- Li₃FeO₂F₂ (space group P2/c): r2SCAN+U net moment 0.0 μB/atom
- V3Ru4Zn (space group Pmmm): DFT (r2SCAN) net moment 0.1 μB/atom